Simulation summary

Within r²SCAN+rVV10, amorphous Si$_{0.52}$Ca$_{0.48}$O$_{0.874}$N$_{0.431}$ (remark: a learned potential made the glass) is found to have a density of 2.871 g/cm^3, an E-modulus of 92.7 GPa, a cation coordination number (mean) of 4.94, a bond length (mean) of 2.106 Å and a formation energy relative to the pure elements of -2.56 eV/atom. Within r²SCAN, amorphous Hf$_{0.5}$Y$_{0.33}$Zr$_{0.17}$O$_{1.289}$N$_{0.364}$ (remark: a learned potential made the glass) is found to have a static relative permittivity of 22.8. amorphous (ZnO)$_{0.845}$(In$_2$O$_3$)$_{0.07}$(SnO$_2$)$_{0.086}$ was studied in r²SCAN with HSE06's shift (remark: a learned potential made the glass), where its refractive index at a wavelength of 633 nm equals 2.112. amorphous 58.6HfO$_2$·17.2Ta$_2$O$_5$·10.2Nb$_2$O$_5$·14ZrO$_2$ was studied in r²SCAN+rVV10 (remark: a learned potential made the glass), where its density equals 7.551 g/cm^3, its E-modulus equals 115 GPa, its cation coordination number (mean) equals 6.13, its bond length (mean) equals 2.056 Å and its formation energy relative to the pure elements equals -3.37 eV/atom. Within r²SCAN, amorphous 69.8ZrO$_2$·26TiO$_2$·4.2Ta$_2$O$_5$ (remark: a learned potential made the glass) is found to have a static relative permittivity of 24.5. amorphous Si$_{0.71}$B$_{0.29}$O$_{1.129}$N$_{0.484}$ was studied in r²SCAN (remark: a learned potential made the glass), where its static relative permittivity equals 4.66. Within r²SCAN+rVV10, amorphous (SiO$_2$)$_{0.83}$(BaO)$_{0.17}$ (remark: a learned potential made the glass) is found to have a density of 2.926 g/cm^3, an E-modulus of 53.4 GPa, a cation coordination number (mean) of 4.53, a bond length (mean) of 1.957 Å and a formation energy relative to the pure elements of -3.04 eV/atom. amorphous 54.2SiO$_2$·19.4B$_2$O$_3$·19.4P$_2$O$_5$·6.9BaO was studied in r²SCAN with HSE06's shift (remark: a learned potential made the glass), where its calculated Tauc gap energy E$_T$ equals 7.38 eV and its refractive index at a wavelength of 633 nm equals 1.501. Within r²SCAN+rVV10, amorphous 72.6SnO$_2$·12.7In$_2$O$_3$·8.9Ga$_2$O$_3$·5.7Al$_2$O$_3$ (remark: a learned potential made the glass) is found to have a density of 6.297 g/cm^3, an E-modulus of 126 GPa, a cation coordination number (mean) of 5.60, a bond length (mean) of 2.049 Å and a formation energy relative to the pure elements of -1.90 eV/atom. amorphous Ge$_{13}$Te$_{38}$S$_{49}$ was studied in r²SCAN+rVV10 (remark: a learned potential made the glass), where its density equals 4.017 g/cm^3, its E-modulus equals 17.2 GPa, its mean number of nearest neighbours equals 2.35, its bond length (mean) equals 2.416 Å and its formation energy relative to the pure elements equals -0.0297 eV/atom. Within r²SCAN, amorphous Si$_{0.58}$Al$_{0.42}$O$_{0.632}$N$_{0.772}$ (remark: a learned potential made the glass) is found to have a static relative permittivity of 8.04. amorphous Ge$_{16}$As$_{15}$Se$_{29}$S$_{40}$ was studied in r²SCAN (remark: a learned potential made the glass), where its static relative permittivity equals 6.96.